Calculated properties

crystal; space group; method; net moment [μB/atom]
SiIF5; P1, triclinic; r2SCAN+D4; 0.0